DFT results

Crystal  Space group  Case  Functional  Remark  Result
CoAg  R-3m  (11-20) surface, 8.0 Å film  PBEsol  -  mean distance to the nearest neighbour 2.477 Å; distance between the film's outermost nuclei 6.959 Å; shortest distance between two atoms 2.281 Å
rhombohedral BiP(11-20) surface  R3m  film thickness 12.2 Å  PBEsol  doubtful: the gap is so narrow that the bands may be crossed or inverted  calculated smallest direct gap 0.635 eV